r2SCAN+rVV10 run on KY₂CuBr₈ (P1̄) finished: field gradient Vzz (Cu) = -6.83 ×10²¹ V/m², field gradient's asymmetry (Cu) = 0.34, quadrupole coupling size (Cu) = 36.3 MHz, highest NQR line (Cu) = 18.5 MHz
r2SCAN run on Ca2CuAg (P21/m) finished: field gradient Vzz (Cu) = 2.63 ×10²¹ V/m², field gradient's asymmetry (Cu) = 0.93, quadrupole coupling size (Cu) = 14.0 MHz, highest NQR line (Cu) = 7.96 MHz, field gradient Vzz (Ag) = -5.28 ×10²¹ V/m², field gradient's asymmetry (Ag) = 0.99